{"compound": "F/a-Al2O3 at 7.2 F atoms nm⁻²", "system": "surface F atom (bonded to Al; accepting an H bond from O; 0.3 Å above the adsorbate-free surface's top heavy atom) beside intact adsorbed H2O2, surface coverage 0.90 nm⁻²", "method": "PBEsol ΔSCF on r2SCAN+rVV10 geometries", "remark": "its lab check passed, but had no case like this; one small patch, and a learned potential made the glass; the surface is metastable, as it has a lower form; a bond of the surface opens", "binding energy E_b of the fluorine 1s level with respect to the vacuum level of the surface without adsorbates (calibrated to one measured line) [eV]": 691.77}
{"compound": "clean Al(111) surface", "system": "F atom (bonded to Al of the surface; one of 2 alike) of reacted MoF6 (split into F4Mo (on Al) and 2 × F (on Al)), surface coverage 0.91 nm⁻²", "method": "RPBE ΔSCF on r2SCAN+rVV10 geometries", "remark": "its lab check passed, but had no case like this; other products may be lower", "F 1s binding energy (referenced to the Fermi level, calibrated to one measured line) [eV]": 683.66}
{"compound": "SiO2 film on the Si(110) substrate", "system": "added F atom (bonded to 1 Si at 1.60 Å; 0.5 Å into the amorphous SiO2 from the interface) at a Si dangling bond (backed by three Si, a centre of the Pb family) with added F (charge 0; 0.1 Å into the Si from the interface) in a stack", "method": "PBEsol ΔSCF on HSE06 geometries", "remark": "atoms' shifts narrowly missed their lab check; one small model of the interface", "Si-VBM-referenced F 1s binding energy E_b with single-line calibration to experiment [eV]": 684.96}
{"compound": "bare (0001) face of beta-Si3N4", "system": "F atom (bonded to C; one of 3 alike) of intact adsorbed CF4, surface coverage 0.67 nm⁻²", "method": "PBEsol ΔSCF on r2SCAN+rVV10 geometries", "remark": "its lab check passed, but had no case like this; the surface is metastable, as it has a lower form; at best metastable, as a reacted form is lower; less sure, as electrons probably drifted into a level that the hole pulls down", "binding energy E_b of the fluorine 1s level with respect to the vacuum level of the surface without adsorbates (calibrated to one measured line) [eV]": 695.68}
{"compound": "fluorinated wurtzite ZnO(10-10) with 11.9 F per nm²", "system": "surface F atom (bonded to 3 Zn; 1.2 Å below the adsorbate-free surface's top heavy atom; one of 2 alike) beside reacted HBr (split into Br (on Zn) and H (on O)), surface coverage 0.75 nm⁻²", "method": "PBEsol ΔSCF on r2SCAN+rVV10 geometries", "remark": "its lab check passed, but had no case like this; the surface is metastable, as it has a lower form; other products may be lower", "binding energy E_b of the fluorine 1s level with respect to the vacuum level of the surface without adsorbates (calibrated to one measured line) [eV]": 691.18}
{"compound": "amorphous HfO2 with 6.7 OH per nm²", "system": "F atom (bonded to Ta, and to Hf of the surface; F-Ta 2.11 Å, F-surface Hf 2.18 Å) of intact adsorbed TaF5, coverage 0.84 per nm²", "method": "HSE06 ΔSCF on r2SCAN+rVV10 geometries", "remark": "its lab check passed, but had no case like this; one small patch, and a learned potential made the glass", "binding energy E_b of the fluorine 1s level with respect to the vacuum level of the surface without adsorbates (calibrated to one measured line) [eV]": 689.74}
{"compound": "W(110)/amorphous Al2O3/W(110) with an excess of 6.2 O atoms nm⁻²", "system": "added F atom (bonded to 1 Al at 1.81 Å and 1 W at 2.06 Å with an angle of 126°; 1.8 Å into the amorphous Al2O3 from the electrode's outer plane) at F on O's site (1.8 Å into the amorphous Al2O3 from the electrode's outer plane) in a stack", "method": "r2SCAN ΔSCF", "remark": "atoms' shifts narrowly missed their lab check; one small model of the interface; the stack has a lower, rebuilt form; includes a wider rearrangement of the stack; atoms move off their sites; the oxide's binding energies are probably too high", "F 1s BE (vs. E_F, calibrated to one measured line) [eV]": 685.63}
{"compound": "clean InP(110)", "system": "F atom (bonded to In of the surface) of the adsorbed product of the step WF6 → WF5* + F*, surface coverage 0.68 nm⁻²", "method": "HSE06 ΔSCF on r2SCAN+rVV10 geometries", "remark": "its lab check passed, but had no case like this; the product may have lower forms", "binding energy E_b of the fluorine 1s level with respect to the vacuum level of the surface without adsorbates (calibrated to one measured line) [eV]": 687.32}
{"compound": "clean GaN(10-10)", "system": "F atom (bonded to C; F-C 1.36 Å; one of 2 alike) of intact adsorbed hexafluorobutadiene, surface coverage 1.01 nm⁻²", "method": "PBEsol ΔSCF on r2SCAN+rVV10 geometries", "remark": "its lab check passed, but had no case like this", "binding energy E_b of the fluorine 1s level with respect to the vacuum level of the surface without adsorbates (calibrated to one measured line) [eV]": 690.78}
{"compound": "bare Cu(111)", "system": "F atom (bonded to S; F-S 1.57 Å; one of 2 alike) of intact adsorbed SF4, coverage 1.14 per nm²", "method": "RPBE ΔSCF on r2SCAN+rVV10 geometries", "remark": "its lab check passed, but had no case like this", "F 1s binding energy (referenced to the Fermi level, calibrated to one measured line) [eV]": 686.38}
{"compound": "Ru(0001)-p(2×2)-O (θ = 1/4, hcp sites)", "system": "F atom (bonded to S, and to Ru of the surface; one of 2 alike) of intact adsorbed SF4, surface coverage 0.99 nm⁻²", "method": "RPBE ΔSCF on r2SCAN+rVV10 geometries", "remark": "its lab check passed, but had no case like this; at best metastable, as a reacted form is lower; a bond of the surface opens", "F 1s binding energy (referenced to the Fermi level, calibrated to one measured line) [eV]": 683.83}
{"compound": "hydroxylated anatase TiO2(001) surface (4.7 terminal OH/nm²)", "system": "F atom (bonded to 2 Ti of the surface) of reacted HF (split into F (on Ti) and H (on O)), surface coverage 0.78 nm⁻²", "method": "HSE06 ΔSCF on r2SCAN+rVV10 geometries", "remark": "its lab check passed, but had no case like this; the real surface's full reconstruction is left out; other products may be lower", "binding energy E_b of the fluorine 1s level with respect to the vacuum level of the surface without adsorbates (calibrated to one measured line) [eV]": 689.23}
{"compound": "bare TiSi2 (001) substrate (C54 phase)", "system": "F atom (bonded to Ti of the surface) of reacted CF2 (split into CF (on Si and Ti) and F (on Ti)), surface coverage 0.64 nm⁻²", "method": "RPBE ΔSCF on r2SCAN+rVV10 geometries", "remark": "its lab check passed, but had no case like this; the thin slab distorts; the surface is metastable, as it has a lower form; other products may be lower", "F 1s binding energy (referenced to the Fermi level, calibrated to one measured line) [eV]": 683.74}
{"compound": "dimerized Si(100) (2×1) with a monolayer of F, one on each dimer atom", "system": "surface F atom (bonded to Si, and to Al of the adsorbate; level with the adsorbate-free surface's top heavy atom) beside intact adsorbed AlMe2(OiPr), surface coverage 0.85 nm⁻²", "method": "HSE06 ΔSCF on r2SCAN+rVV10 geometries", "remark": "its lab check passed, but had no case like this; at best metastable, as a reacted form is lower", "binding energy E_b of the fluorine 1s level with respect to the vacuum level of the surface without adsorbates (calibrated to one measured line) [eV]": 693.14}
{"compound": "clean Ta(110) surface", "system": "F atom (bonded to 3 Ta of the surface; one of 2 alike) of reacted MoF6 (split into F4Mo (on Ta) and 2 × F (on Ta)), surface coverage 0.81 nm⁻²", "method": "PBEsol ΔSCF on r2SCAN+rVV10 geometries", "remark": "its lab check passed, but had no case like this; other products may be lower", "F 1s binding energy (referenced to the Fermi level, calibrated to one measured line) [eV]": 685.36}
{"compound": "clean W(110) surface", "system": "F atom (bonded to 2 W of the surface; one of 2 alike) of reacted SF4 (split into S (on W) and 4 × F (on W)), surface coverage 0.88 nm⁻²", "method": "RPBE ΔSCF on r2SCAN+rVV10 geometries", "remark": "its lab check passed, but had no case like this; other products may be lower", "F 1s binding energy (referenced to the Fermi level, calibrated to one measured line) [eV]": 684.45}